DFT results

* orthorhombic Ca6NbO8 (Cmmm): HSE06 calculated least direct gap 1.44 eV